rhombohedral disilicon hexabromide [R-3], P = 1 GPa
functional: r2SCAN+D3(BJ)
lowest optical phonon frequency at Γ (imaginary shown as negative): 35.23 1/cm

tetragonal ScRhAu₂ [P4/mmm]
functional: BEEF-vdW
lowest optical phonon frequency at Γ (imaginary shown as negative): 85.98 1/cm

PbSnSSe [R3m], +0.8% biaxial strain in the (0001) plane
functional: PBEsol
lowest optical phonon frequency at Γ (imaginary shown as negative): 29.71 1/cm

hexagonal La₂Zn₂GeSn [P-6m2]
functional: MACE-MPA-0 (machine-learned potential)
lowest optical phonon frequency at Γ (imaginary shown as negative): -30.42 1/cm

hexagonal YHfPt₄Si₂ [P-6m2]
functional: PBEsol
lowest optical phonon frequency at Γ (imaginary shown as negative): 70.40 1/cm
ρ_ph(300 K) in the ab plane: 8.303 micro-ohm cm
c-axis ρ_e-ph at room temperature: 101.9 micro-ohm cm
electron-phonon coupling strength λ: 0.161
electronic mean free path at room temperature: 23.16 nm

cubic PdCu₂Al [F-43m]
functional: PBEsol
lowest optical phonon frequency at Γ (imaginary shown as negative): 147.2 1/cm

trigonal TlMgRhI₆ [P312]
functional: PBEsol
lowest optical phonon frequency at Γ (imaginary shown as negative): 18.44 1/cm

Li2O [Fm-3m], +3% uniaxial strain along [001]
functional: rigid-ion Morse (force field)
lowest optical phonon frequency at Γ (imaginary shown as negative): 468.2 1/cm